When RaAc7Sb5Te2Se (P4/mmm) is calculated with r²SCAN+rVV10, the volume is 38.4 Å³ per atom.

We ran r2SCAN meta-GGA on an A15 Zr3Sn(100) slab and found that its surface energy is 1.56 J/m^2.

We ran r2SCAN meta-GGA on a MoBe2(10-11) slab (P63/mmc, #194) and found that its surface energy is 3.22 J/m^2.

We ran HSE06+D3 on Y4Bi2S9 (C2/m, #12) and found that its formation enthalpy is -1.68 eV per atom.

We ran r2SCAN meta-GGA on the (11-20) surface of Li3Ti3V5Co8Si8 (R3m) (no spin) and found that its surface energy is 2.49 J/m^2.

When Ca3AlP3 (Pnma, #62) is calculated with r2SCAN meta-GGA, the formation enthalpy is -1.28 eV per atom.

We ran r²SCAN+rVV10 on BaPaN2 (Fd-3m, #227) and found that its formation enthalpy is -1.52 eV per atom.

We ran HSE06 hybrid DFT on CuMg2InTe4 (I-42m, #121) and found that its theoretical E_gap is 1.76 eV.

We ran r2SCAN meta-GGA on a neutral C vacancy in Ta5CN4 (P63/mmc) (C-rich) and found that its formation energy E_f is 1.80 eV.

When HfGe2O6 (C2/c, #15) is calculated with HSE06 hybrid DFT, the magnetization M is 0.00 μB per atom.

We ran r2SCAN meta-GGA on ScTi5N3 (Imma, #74) and found that its shear modulus μ is 113 GPa and its Young's modulus (Y) is 280 GPa.

We ran HSE06 hybrid DFT on NaCaSbO4 (P4122, #91) and found that its theoretical E_gap is 4.47 eV.